{"formula": "Ca3Ru4Ga4", "sg": "I-43m", "xc": "r²SCAN", "G [GPa]": 42.4, "modulus of elasticity [GPa]": 111, "lateral contraction ratio ν": 0.31, "ρ [g/cc]": 6.02, "bulk modulus under hydrostatic loading [GPa]": 98.4, "Ranganathan–Ostoja-Starzewski anisotropy index": 0.02}
{"formula": "CaYGa", "sg": "Cmcm", "xc": "r²SCAN", "resistivity–mean free path product along the worst axis [×10⁻¹⁶ Ω m²]": 45.7, "transport spin polarisation [%]": 47}